{"compound": "PuCoBaSe3", "space_group": "Cmcm", "method": "r²SCAN+rVV10", "μ0M [T]": 0.22, "electron spin polarisation at εF [%]": 100}